First-principles data

Ge2Bi2S5, sheet by r2SCAN → electron affinity χ 5.00 eV
Sn4Se3Te, sheet, +2.25% biaxial strain in its plane by r2SCAN → electron affinity χ 3.34 eV